DFT results

Crystal; Space group; Case; Functional; Remark; Result; experimental value
Zn₃TeO₆; C2/c; -; HSE06 hybrid DFT; -; computed energy gap 3.24 eV; -
U₂Ir₃Si; P6₃/mmc; -; r2SCAN meta-GGA; the magnetic order is undecided; "maximum atomic magnetic moment μ_max 1.48 μB; net magnetization 0.00 T; abs(P(EF)) 0.00 %; magnetic energy difference ΔE = E_other − EFM (lowest-energy other order) -3.4 meV per magnetic atom"; -
ScNbF7; Imm2; -; r2SCAN+rVV10; -; magnetic moment per atom 0.00 μ_B/atom; -
Ta₃Te; C2/m; no spin; r2SCAN meta-GGA; -; "mass density 12.41 g/cm3; cohesive energy per atom 6.68 eV atom⁻¹; electronic DOS g(EF) 0.859 per eV per atom"; -
CrI₂; Cmc2₁; -; HSE06 hybrid DFT; -; computed energy gap 2.46 eV; -
Sc₂SnSiSe₆; C2/c; -; r2SCAN+rVV10; -; magnetic moment per atom 0.00 μ_B/atom; -
WCo₃ (112̄0) surface; P6̄m2; -; r2SCAN meta-GGA; -; WF 4.20 eV; -
Ba₃SiSe₅; I4/mcm; -; SCAN; -; magnetic moment per atom 0.00 μ_B/atom; -
CoCuBe (103) surface; P4/mmm; -; GGA-PBEsol; -; surface energy γ 2.32 J/m2; -
SrTi2H6; Pnma; -; r2SCAN meta-GGA; -; volume 9.6 Å3/atom; -
BaCdInBi₂; I4̄m2; -; r2SCAN+rVV10; -; "mass density 7.79 g/cm3; signed distance to the hull of all other phases (positive above) 108 meV/atom; cohesive energy per atom 2.69 eV atom⁻¹; electronic DOS g(EF) 0.54 per eV per atom"; -
ScHf2N; P2/m; -; r2SCAN meta-GGA; -; computed energy gap 0.00 eV; -
YTiN; P3̄; -; r2SCAN meta-GGA; -; volume 16.7 Å3/atom; -
Li₅SbSe (110) surface; I4₁md; -; r2SCAN meta-GGA; -; surface energy γ 0.48 J/m2; -
YMn₃O₅; P6₃/mmc; -; r2SCANh; -; computed energy gap 1.45 eV; -
V₂RuSi₆; Fddd; -; r2SCAN meta-GGA; -; volume 12.5 Å3/atom; -
Mn₃Co₂Ge₅; C2; -; r2SCAN meta-GGA; -; volume 14.2 Å3/atom; -
Fe2VO5; C2/c; transition: Néel; r2SCAN+U disordered spins; -; mean-field Néel temperature T_N from disordered spin configurations 398 K; -
Sr₂FeGaAsO₃; P4/nmm; -; r2SCAN meta-GGA; -; "maximum atomic magnetic moment μ_max 2.86 μB; net magnetization 0.00 T; abs(P(EF)) 0.00 %; magnetic energy difference ΔE = E_other − EFM (lowest-energy other order) -243 meV per magnetic atom"; -
Zr3O; P63/mmc; (10-13) surface; r2SCAN meta-GGA; -; WF 3.66 eV; -
InV₂O₄; I4₁/amd; -; r2SCAN+U; -; magnetic moment per atom 0.00 μ_B/atom; -
SrCuC; P1; -; r2SCAN meta-GGA; -; magnetic moment per atom 0.00 μ_B/atom; -
SbSeI; Pnma; -; r2SCAN+rVV10; -; "mass density 5.67 g/cm3; signed distance to the hull of all other phases (positive above) -42 meV/atom; cohesive energy per atom 2.68 eV atom⁻¹"; density 5.88 g/cm³ (298 K, X-ray)
Y₄TiF₁₆; P1̄; -; r2SCAN+rVV10; -; formation energy from the elements -4.29 eV atom⁻¹; -
Sc₂Co₃Ni₅; R3̄m; -; r2SCAN meta-GGA; the magnetic order is undecided; "maximum atomic magnetic moment μ_max 1.99 μB; net magnetization 0.00 T; abs(P(EF)) 0.00 %; magnetic energy difference ΔE = E_other − EFM (lowest-energy other order) -1 meV per magnetic atom"; -
Fe2RuPd; Fm-3m; (210) surface; r2SCAN meta-GGA; -; WF 4.26 eV; -
Pd₂Au₂MoTe₅; P312; -; r2SCAN+rVV10; -; volume 23.9 Å3/atom; -
CrFeNi2; P4/mmm; -; r2SCAN meta-GGA; -; formation energy from the elements -0.01 eV atom⁻¹; -
NdFeC₂; Cc; -; r2SCAN meta-GGA; -; "mass density 6.98 g/cm3; signed distance to the hull of all other phases (positive above) 5 meV/atom; electronic DOS g(EF) 0.07 per eV per atom"; -
CuInSn2SiN4; P1; -; r2SCAN+rVV10; -; "mass density 4.77 g/cm3; signed distance to the hull of all other phases (positive above) 165 meV/atom; cohesive energy per atom 4.42 eV atom⁻¹; electronic DOS g(EF) 0.17 per eV per atom"; -
YNiTiS₅; P3; -; r2SCAN+rVV10; -; formation energy from the elements -1.37 eV atom⁻¹; -
MgIn₂SiN₄; Pna2₁; -; r2SCAN meta-GGA; -; computed minimum direct energy gap 1.76 eV; -